Simulation summary

compound; experiment; functional; computed band gap [eV]
tetragonal calcium titanium oxide perovskite; CaTiO3 (perovskite, Pnma): band gap 3.56 eV; GW (G0W0 from HSE06); 4.4